First-principles data

DFT-LDA gives monoclinic Si4TaV [P2] (+2% biaxial strain in the (100) plane) a largest Si–ligand distance in the first coordination shell of 3.279 Å and an εzz (z normal to the (100) plane) of -0.766 %.

DFT (PBE) gives monoclinic Ge2HfSi6Ti3 [P2] (+1.5% biaxial strain in the (001) plane) a largest Si–ligand distance in the first coordination shell of 3.369 Å and an εzz (z normal to the (001) plane) of -0.500 %.

DFT (PBEsol) predicts that Ti4GeSi7 [C2] (+1.5% uniaxial strain along [001]) has a largest Si–ligand distance in the first coordination shell of 3.237 Å and a mean lateral strain ε_lat of -0.208 %.

DFT (PBEsol) gives monoclinic ordered Sn0.5Si0.125Ge0.375 [Cm] (-1.5% biaxial strain in the (001) plane) a largest Si–ligand distance in the first coordination shell of 2.584 Å and an εzz (z normal to the (001) plane) of 1.167 %.